PBE+D3(BJ) gives orthorhombic MoW3Se6Te2 in No. 25 a lattice constant a of 3.337 Å, a lattice constant b of 13.11 Å and a lattice constant c of 5.764 Å.
DFT (PBEsol) gives a (110)-oriented L10 FeNi surface in No. 123 (5.2-Å-thick slab) a density of states within about 0.2 eV of the Fermi level of 1.036 states/eV per atom and a largest spin moment on one atom of 2.941 μB.
HSE06 hybrid DFT predicts that a neutral Ti vacancy in trigonal SnTiS3Se in No. 156 (simulation box of 24 atoms) has a net spin moment of the cell of 2.006 μB and a largest spin moment on one atom of 0.352 μB.
DFT (PBE) gives Cl substituting for Se (site 1 of 2) in monoclinic Ga2Na2Se3 in No. 12 (1 out of 12) a lattice constant a of 7.013 Å, a lattice constant b of 12.19 Å, a lattice constant c of 8.653 Å, a mean distance from the doped site to its 2 nearest neighbours of 2.615 Å and a change in volume per atom of 1.384 %.
DFT (PBEsol) predicts that a (10-10) slab of Ta2C (film thickness ~11 Å) has a lattice constant a of 3.097 Å, a lattice constant b of 4.924 Å, a mean distance to the nearest neighbour of 2.144 Å and a height between the outermost atoms of 9.370 Å.
DFT (PBE) predicts that rhombohedral SnGeSTe in No. 160 has a shear modulus (Hill average) of 20.59 GPa, a Young's modulus (Hill average) of 50.96 GPa, an elastic constant C11 of 80.56 GPa and an elastic constant C12 of 22.75 GPa.
r2SCAN meta-GGA predicts that cubic Ag3Ca in No. 221 (remark: doubtful) has a density of states within about 0.4 eV of the Fermi level of 0.421 states/eV per atom.
DFT (PBEsol) predicts that a (010)-oriented monoclinic AlAu surface in No. 11 (7.0-Å-thick slab) has a density of states within about 0.4 eV of the Fermi level of 0.330 states/eV per atom.
AM05 predicts that the (001) surface of FeGa3 in P42/mnm (6.6 Å film) (remark: doubtful) has a work function of 4.17 eV.
DFT-LDA predicts that a sheet of TiSnS4 in C2/m (1 layer) has a density of states within about 0.2 eV of the Fermi level of 0.156 states/eV per atom.
vdW-DF predicts that a (010)-oriented monoclinic NiCoRu surface in No. 11 (6.4-Å-thick slab) has a net magnetic moment of 0.64 μB/atom.
RPBE gives NbCr2Ga in Ama2 a density of states within about 0.4 eV of the Fermi level of 0.861 states/eV per atom.
MACE-MPA-0 (machine-learned potential) predicts that hexagonal Rh3Hf3Si2Ge in No. 174 has a bulk modulus of 190 GPa.
SevenNet-0 (machine-learned potential) predicts that trigonal Nb8C7N in No. 164 has a volume of 11.4 Å³/atom.
LDA (VWN) gives the (0001) surface of Cu3Sn in P63/mmc (8.5 Å film) a density of states within about 0.2 eV of the Fermi level of 0.279 states/eV per atom.
B3LYP predicts that Al3GaAs4 in P-43m has a calculated band gap of 2.38 eV. In experiments on Ga0.25Al0.75As (alloy, F-43m), the band gap is 2.0 eV (300 K, indirect, Schottky barrier photoresponse).
DFT (PBE) gives a (110)-oriented tetragonal NiPtRu2 surface in No. 99 (7.6-Å-thick slab) a work function of 5.08 eV.
DFT (PBE) gives a (001) film of SiO2 (about 9 Å thick, with S for the outermost O) an ionization energy of 7.08 eV.
DFT (PBE) predicts that thortveitite (Sc2Si2O7) in C2/m has a calculated band gap of 4.46 eV.
PET-OMat-S+D3(BJ) (machine-learned potential) gives a two-dimensional structure of hexagonal Hg3AsSe3SI in No. 186 (3-layer stack) a cleavage energy of 0.45 J/m2.
DFT-LDA gives a two-dimensional structure of CrSiTeS2 (remark: not the ground state) a largest spin moment on one atom of 3.357 μB.
PBE+U predicts that rhombohedral IrCuO3 in No. 167 has a density of states within about 0.4 eV of the Fermi level of 0.697 states/eV per atom.
DFT (PBEsol) predicts that a neutral Li interstitial in rhombohedral NiCoO3 in No. 148 (simulation box of 40 atoms) has a largest shift of a host atom of 0.157 Å.
DFT-LDA gives SiGeCO6 in P2 a volume of 11.8 Å³/atom.